Simulation summary

According to MS2, an ultrathin sheet of ClINi (R3m, no. 160) (2 layers) (remark: doubtful) has an IP of 4.3 eV.
At the PBEsol+D3(BJ) level, an ultrathin sheet of Br4CdHg (C2/m, no. 12) (1 layer) shows an IP of 7.1 eV.
At the r2SCAN+D3(BJ)-ATM level, a (001) slab of zirconium silicate (about 13 Å thick, with Se for the outermost O) shows an IP of 5.0 eV.
According to r2SCAN+rVV10, an ultrathin sheet of I2N2TiZr (Pmm2, no. 25) (2 layers) (remark: doubtful) has an IP of 5.6 eV.
At the DFT (PBEsol) level, a (110)-oriented surface of rock-salt magnesium oxide (6.0 Å film) shows an IP of 4.9 eV. As measured, MgO (Fm-3m) has an ionisation energy of 6.7 eV (MIES).
According to DFT (PBEsol), a (110)-oriented surface of zinc-blende gallium antimonide (17.3 Å film) has an IP of 4.5 eV. Experiment gives the (110) surface of GaSb (F-43m) an ionisation energy of 4.76 eV (single crystal, (110) face, photoelectric threshold).
According to rev-vdW-DF2, a sheet of TiAsCl (P3m1) (2 layers) (remark: doubtful) has an IP of 5.2 eV.
At the HSE06@PBE level, a (100)-oriented surface of Pb4S3Te (C2/m, no. 12) (21.3 Å film) shows an IP of 5.4 eV.